Calculated properties

Formula  Symmetry  Method  Average Bader charge of Mg [e]  Average Bader charge of Pt [e]  Average Bader charge of Au [e]  Average Bader charge of In [e]
MgPtAuIn  F-43m  r2SCAN  1.64  -1.39  -1.01  0.76